Simulation summary

PET-OMat-S (machine-learned potential) predicts that an Au dopant on a Ru site in CsCl-type ruthenium aluminide (1 in 16) has a substitution energy of -0.4 eV.
LAK predicts that an ultrathin sheet of alpha-tin selenide (No. 62) (2 layers) (remark: doubtful) has a mean electron mass of 0.16 m_e.
PET-OMat-S (machine-learned potential) gives In₃AsSb₂ (No. 36) an energy of formation of 0.0 eV/atom.
r2SCAN gives rock-salt indium nitride (No. 225) a calculated band gap of 0.4 eV. In experiments on InN (phase not stated), the band gap is 0.7 eV (typical value).